Crystal; Case; Theory; Shortest Sn-Mo distance [Å]; Bader charge of the Sn solute [e]; Expansion normal to the boundary, relative to the clean one [Å]
Sn at the Σ3 (111)[11̄0] STGB in bcc Mo; substitutional (Mo replaced), solute loading 2.91 atoms per nm²; r²SCAN; 2.89; -0.18; 0.12